Computed values

tetragonal Nb2Ru in I4/mmm, neutral nitrogen interstitial, Ru-rich case, periodic cell with 27 atoms
functional: HSE
remark: doubtful: it includes the strain energy of another functional's geometry
formation energy: -1.05 eV

orthorhombic NbPtGe in Pnma
functional: MS-B86bl
formation energy: -0.64 eV/atom

orthorhombic In3B2PAs4(100) slab in Imm2, 7.6 Å slab
functional: mBEEF
work function: 4.62 eV

tetragonal Ni2B (dinickel boride) in I4/mcm, scandium at the nickel position, 1-in-16 replacement
functional: DFT-LDA
density of states within about 0.4 eV of the Fermi level: 0.540 states/eV per atom

orthorhombic CdZn4SeTe4 in Imm2
functional: GGA-PBEsol
transverse speed of sound in a polycrystal: 1.971 km/s
elastic Debye temperature: 216.4 K

orthorhombic MgN6 (magnesium azide) in Fddd
functional: HLE16
mean electronic relative permittivity: 2.090
long-wavelength refractive index (mean over directions): 1.446

hexagonal Au7Cu2(10-10) slab in P-62m, 20.0 Å slab
functional: vdW-DF-cx
remark: doubtful: it includes the strain energy of another functional's geometry
surface energy: 1.58 J/m2

rhombohedral RuRh2Pd in R-3m
functional: vdW-DF3-opt2
density of states within about 0.2 eV of the Fermi level: 1.041 states/eV per atom
mean Fermi velocity: 4.965 10⁵ m/s

rhombohedral Ga4Al3P7 in R3
functional: r²SCAN
lattice constant a: 10.22 Å
lattice constant c: 9.463 Å

rhombohedral Ca3Ni8In in R3m
functional: AM05
density of states within about 0.4 eV of the Fermi level: 0.898 states/eV per atom

rhombohedral Zn8Se4TeS3 in R3m
functional: SevenNet-0+D3(BJ) (machine-learned potential)
formation energy: -0.69 eV/atom

tetragonal NbZn2Ga in P4/mmm, neutral antisite zinc on the niobium sublattice, 32-atom simulation cell, with respect to the elemental phases
functional: optB88-vdW
remark: doubtful: it includes the strain energy of another functional's geometry
formation energy: 2.23 eV